Simulation summary

Task: estimate the DFT (r2SCAN) result for Sr6RhPt2 (No. 162).
Answer: unscreened Drude plasma energy 2.40 eV, lowest bulk plasmon energy 6.81 eV, −Re(ε)/Im(ε) at a wavelength of 633 nm 0.34, solar absorptance of an opaque sample 50 %, T_lum (film thickness 10 nm) 51 % and width of the hyperbolic region 0.00 eV